Computed values

AM05 gives ordered W0.25Mo0.75N (P6_3mc) (at a pressure of 5 GPa) a density of states within about 0.4 eV of the Fermi energy of 0.390 states/eV per atom.
vdW-DF-cx predicts that Si4TaTi3 (Pm) has a density of states within about 0.2 eV of the Fermi energy of 0.480 states/eV per atom.
r2SCAN gives Ba2O6PbSn (I4/m) (remark: doubtful: it includes the strain energy of another functional's geometry) a formation energy of -2.18 eV/atom.
rev-vdW-DF2 gives MoSe4Ta (P2/m) a formation energy of -0.62 eV/atom.
PET-OMAD-S (machine-learned potential) predicts that TaW3 (Pm-3n) (biaxially strained by +2% in the (110) plane) has a cell volume per atom of 16.8 Å^3/atom.
r2SCAN gives orthorhombic BaI2 (Pnma) (biaxially strained by +4.5% in the (001) plane) (remark: without LO-TO splitting) a top zone-centre optical mode of 102 1/cm.
r²SCAN+rVV10 gives GeSi7Sn4 (Cm) a density of states within about 0.4 eV of the Fermi energy of 0.110 states/eV per atom.
CHGNet 0.3.0 (machine-learned potential) predicts that cubic MnO4Ti2 (+0.5% axial strain in the [110] direction) has an E_strain of 0.007 meV per atom and an axial stress under uniaxial loading (tensile positive) of 0.094 GPa.